DFT results

Within r²SCAN+rVV10, triclinic C₁₈H₁₅NO₆ (space group P1̄) is found to have an EFG tensor eigenvalue Vzz for N of -2.42 ×10²¹ V/m², an electric field gradient asymmetry η at the nitrogen nucleus of 0.08, a size of the N NMR quadrupolar coupling CQ of 1.20 MHz and a highest N NQR frequency of 0.922 MHz.
Within r²SCAN+rVV10, monoclinic Cs₅BaTaP₄ (space group Cc) is found to have a theoretical smallest direct gap including spin–orbit coupling (SOC) of 1.00 eV.
orthorhombic Ca₄Au₃Sn (space group Pmm2) was studied in r²SCAN, where its hyperbolic bandwidth equals 0.00 eV and its mean interband ε″ (800–2500 nm) equals 28.
Sb-121 Mossbauer data on orthorhombic Y₃ScCSb₂ (space group Immm) was studied in r²SCAN, where its Sb isomer shift relative to InSb equals 1.82 mm/s, its electric quadrupole interaction parameter eQV_zz for antimony equals -2.85 mm/s, its EFG tensor eigenvalue Vzz for Sb equals 6.51 ×10²¹ V/m² and its electric field gradient asymmetry η at the antimony nucleus equals 0.14.
Within r²SCAN, cubic Rh₂GaAl (space group Fm3̄m) is found to have a wavelength at the reflectance minimum of 550 nm and a dip reflectance of 41 %.
Within r²SCAN+rVV10, triclinic C₁₆H₂₁ClNRu (space group P1̄) is found to have an EFG tensor eigenvalue Vzz for N of 2.60 ×10²¹ V/m², an electric field gradient asymmetry η at the nitrogen nucleus of 0.78, a size of the N NMR quadrupolar coupling CQ of 1.28 MHz, a highest N NQR frequency of 1.21 MHz, an EFG tensor eigenvalue Vzz for Ru of -13.0 ×10²¹ V/m² and an electric field gradient asymmetry η at the ruthenium nucleus of 0.93.
Within r²SCAN, tetragonal YRuPdGe₂ (space group I4̄m2) is found to have a germanium 4s occupation number per atom of 1.3, a centre of gravity of the occupied Ge 4s states with respect to the Fermi energy of -9.64 eV, a germanium 4p occupation number per atom of 2.9 and a centre of gravity of the occupied Ge 4p states with respect to the Fermi energy of -3.90 eV.
rhombohedral La₂Pt₆SnB (space group R3̄m) was studied in r²SCAN, where its formation enthalpy equals -0.92 eV atom⁻¹.
tetragonal RaGdMn₂O₅ (space group P4/mmm) was studied in r²SCAN+U, where its absolute value of the spin moment μS at the Gd site (SOC included) equals 6.87 μB, its absolute value of the spin moment μS at the Mn site (SOC included) equals 3.71 μB and its net spin moment μS from a spin-orbit calculation equals 6.96 μB per formula unit.
Within r²SCAN+U shifted to the HSE06 gap, Ca3Cd3CoO8 (space group R-3m) is found to have a long-wavelength limit of the optical refractive index n∞ of 2.08, an optical dielectric constant of 4.35, a real refractive index (589 nm) of 2.19, a long-wavelength Δn of 0.071, a birefringence at 589 nm of 0.091 and a reciprocal dispersive power of 12.
monoclinic Pa₂N₃F (space group C2/m) was studied in HSE, where its theoretical energy gap equals 2.95 eV.
tetragonal NdIrSi₃ (space group I4mm) was studied in r²SCAN (remark: metallic, and in good metals electrons carry most of the heat), where its κel at 300 K from the Wiedemann–Franz relation equals 26 W/m-K, its K/μ equals 1.93, its longitudinal speed of sound equals 5.37 km s⁻¹, its S-wave velocity VS equals 2.98 km s⁻¹, its vm equals 3.32 km s⁻¹, its θD equals 379 K and its κ_min equals 0.93 W/m-K.
Within HSE, orthorhombic GdYbS₃ (space group Cmcm) is found to have a theoretical energy gap of 1.63 eV.
monoclinic CsRb₂LaF₆ (space group C2/m) was studied in r²SCAN, where its density of states effective mass for electrons equals 0.56 m0, its effective conduction band density of states (300 K) equals 1.1e+19 cm^-3, its ΔE to next CB equals 1.07 eV, its effective hole mass equals 6.4 m0, its DOS effective mass m*_DOS (holes) equals 9.7 m0 and its effective valence band density of states (300 K) equals 7.6e+20 cm^-3.
trigonal PbPmInBr₆ (space group P3̄1c) was studied in r²SCAN+rVV10, where its indium 5p occupation number per atom equals 0.8, its bromine 4p occupation number per atom equals 5.4 and its occupied Br 4p band center relative to the valence band maximum equals -2.40 eV.
orthorhombic CuSbS (space group Pmn2₁) was studied in r²SCAN, where its EFG tensor eigenvalue Vzz for Cu equals 1.24 ×10²¹ V/m², its electric field gradient asymmetry η at the copper nucleus equals 0.20, its size of the Cu NMR quadrupolar coupling CQ equals 6.58 MHz, its highest Cu NQR frequency equals 3.31 MHz, its EFG tensor eigenvalue Vzz for Sb equals 19.3 ×10²¹ V/m² and its electric field gradient asymmetry η at the antimony nucleus equals 0.40.